First-principles data

* hydroxyl-terminated wurtzite ZnO(0001) with bridging OH at a surface density of 5.6 nm⁻², surface Zn atom (bonded to H and 3 O; 1.4 Å below the adsorbate-free surface's top heavy atom) beside intact adsorbed trisilylamine, adsorbate coverage of 0.92 per nm²: PBEsol ΔSCF on r²SCAN+rVV10 geometries (remark: its lab check passed, but had no case like this; the slab has an unscreened polarization field; the slab's own field lowers the top's lines by roughly 0.2 eV against the substrate's; its calibration, in a metal, may not carry over; at best metastable, as a reacted form is lower; a bond of the surface opens) Zn 2p3/2 core ionization energy (relative to the vacuum level of the surface with no adsorbate, calibrated using one experimental peak) 1024.41 eV